DFT results

| Crystal | Space group | System | Method | Remark | E_vac − EF [eV] |
|---|---|---|---|---|---|
| Zn₄YSr₃ | P4/mmm, #123 | (110) surface plane, 13.2 Å slab | r2SCAN | - | 2.96 |
| Nb2Ti3C5 | C2/m | (100) surface, 8.9 Å film | PBEsol | - | 3.90 |
| Nb5Al3 | I4/mcm | (101) surface, 4.5 Å film | HSE06 | - | 3.93 |
| AuIrTi | - | (100) film, film thickness ~13 Å, plane indexed on the ordered lattice, Cu replacing the outermost Au atoms | HSE06 | - | 4.49 |
| SnCo₂Zr₂ | - | (100) film, film thickness ~11 Å, plane indexed on the ordered lattice, Fe replacing the outermost Co atoms | PBEsol | - | 3.58 |
| Fe3CoNi | P4mm | (110) surface, 5.2 Å film | HSE06 | doubtful | 4.45 |
| Pt2SnBi | - | (001) film, about 15 Å thick ({10-10} on the underlying hexagonal axes), with Sb for the outermost Bi | r2SCAN | - | 4.84 |
| Mo₂WSi₆ | Fmmm, #69 | (001) surface plane, 20.3 Å slab | r2SCAN | - | 4.04 |
| TaAs2 | C2/m | (010) surface, 5.1 Å film | PBEsol | - | 4.61 |
| HfAs | Cmcm, #63 | (001) surface plane, 17.5 Å slab | r2SCAN | - | 3.27 |
| NiMoAs | P-62m, #189 | (10-10) surface plane, 15.5 Å slab | r2SCAN | - | 4.24 |
| SnZr₄Se₁₀ | - | Sc substitutional on Zr (Sc_Zr) (site 1 of 2) in a sheet, doped with 25% scandium | PBEsol | - | 5.97 |